Calculated properties

harmonic transition-state theory on rev-vdW-DF2 gives the reaction Mo(CH2CHCH2)Cp(CO)2* → MoCp(CO)2* + CH2CHCH2* on Mo(110) precovered with 1.1 (Cp) per nm² (1.75 nm² cell) (remark: this method missed its lab check on clean surfaces' barriers; the saddle has no imaginary mode on a rigid slab; may be too fast, as any rise to the separated fragments isn't counted) a log10 γ (reaction probability per gas-phase collision with the surface, no blocking by the layer, 300 °C) of 0.0.
harmonic transition-state theory on RPBE//rev-vdW-DF2 predicts that bond cleavage in H2O* yielding OH* and H* on the (0001) facet of Ru after preadsorption of 1.9 C5H4Et per nm² (surface cell area 1.59 nm²) (remark: any barrier to entering the layer is left out) has a log10 γ (reaction probability per gas-phase collision with the surface, no blocking by the layer, 300 °C) of -9.4.
harmonic transition-state theory on RPBE//rev-vdW-DF2 gives the reaction Rh(acac)3* → Rh(CH3C(O)CHC(CH2)O)(acac)2* + H* on Rh(111) precovered with 3.8 CO per nm² (1.57 nm² cell, acac: acetylacetonate) (remark: the barrier may be too high, as the path starts above the reactants' lowest state; any barrier to entering the layer is left out; may be too fast, as any rise to the separated fragments isn't counted) a log10 γ (reaction probability per gas-phase collision with the surface, no blocking by the layer, 300 °C) of -24.2.